Q: What does r2SCAN0 give for KTaF6 [Fm-3m]?
A: The formation energy is -3.58 eV/atom.

Task: estimate the r2SCAN+U result for FeRbF4 [No. 88].
Answer: formation energy -2.75 eV/atom

Task: estimate the r²SCAN result for RuCoAs4 [No. 10].
Answer: formation energy -0.34 eV/atom

Task: estimate the GGA-PBE result for K3SbSe4 [No. 36].
Answer: formation energy -0.87 eV/atom

Q: What does HSE give for MnBe3Te4 [No. 121]?
A: The formation energy is -0.52 eV/atom.

Q: What does GGA-PBE give for InAuTb [No. 189]?
A: The formation energy is -0.76 eV/atom.

Q: What does r²SCAN give for PdCo2MnN [No. 99]?
A: The formation energy is -0.10 eV/atom.

Task: estimate the r2SCAN+U result for Ac2NiCoO6 [R-3].
Answer: formation energy -2.53 eV/atom

Q: What does r²SCAN give for Hf2Y2O7 [No. 8]?
A: The formation energy is -3.84 eV/atom.

Q: What does r2SCAN+U+rVV10 give for RuCrBr6 [No. 13]?
A: The formation energy is -0.70 eV/atom.

Task: estimate the GGA-PBE result for MgO.
Answer: formation energy -2.68 eV/atom
When MgO (Fm-3m) is measured, the formation enthalpy is -601.23 kJ/mol (298 K, combustion calorimetry).

Task: estimate the r²SCAN result for RuMnBr5 [No. 8].
Answer: formation energy -0.71 eV/atom

Task: estimate the r²SCAN result for KRu2O6H [No. 9].
Answer: formation energy -1.23 eV/atom

Q: What does r²SCAN give for OsSc2C2 [No. 71]?
A: The formation energy is -0.32 eV/atom.

Q: What does r²SCAN give for Ti2CrLiO6 [No. 146]?
A: The formation energy is -2.96 eV/atom.

Task: estimate the r²SCAN result for Mo6CaSe2S6 [No. 148].
Answer: formation energy -0.95 eV/atom

Task: estimate the r²SCAN result for double perovskite OsNiLa2O6.
Answer: formation energy -2.46 eV/atom

Q: What does r2SCAN+rVV10 give for RbBr [No. 194]?
A: The formation energy is -1.89 eV/atom.
When RbBr (Fm-3m) is measured, the formation enthalpy is -389 kJ/mol (298 K).

Q: What does r²SCAN give for PdV6Si [No. 200]?
A: The formation energy is -0.30 eV/atom.

Task: estimate the r²SCAN result for ThSrN4 [No. 12].
Answer: formation energy -0.88 eV/atom

Q: What does HSE06+D3 give for Sn2Hf2Se5S [No. 31]?
A: The formation energy is -1.14 eV/atom.

Task: estimate the r2SCANh result for CuLu3BS6Cl [No. 186].
Answer: formation energy -1.69 eV/atom

Q: What does r2SCANh give for BiLaO2Cl2 [No. 74]?
A: The formation energy is -2.49 eV/atom.

Q: What does GGA-PBE give for Ni2PrSi2 [No. 139]?
A: The formation energy is -0.79 eV/atom.

Task: estimate the r2SCAN+rVV10 result for ThNBr [No. 129].
Answer: formation energy -2.27 eV/atom

Task: estimate the r²SCAN result for Ni3Co2YSi3 [No. 63].
Answer: formation energy -0.59 eV/atom

Q: What does HSE give for LiHCO3 [Cc]?
A: The formation energy is -1.57 eV/atom.

Q: What does r2SCAN+U give for cubic Rb2TiF6 [Fm-3m]?
A: The formation energy is -3.50 eV/atom.

Q: What does r2SCAN+rVV10 give for NiCsI3 [No. 194]?
A: The formation energy is -0.89 eV/atom.

Task: estimate the r²SCAN result for scheelite-type PrAsO4.
Answer: formation energy -2.56 eV/atom

Q: What does GGA-PBEsol give for PbK4O3 [No. 2]?
A: The formation energy is -1.23 eV/atom.

Task: estimate the r²SCAN result for NaErP2S6 [P-1].
Answer: formation energy -1.08 eV/atom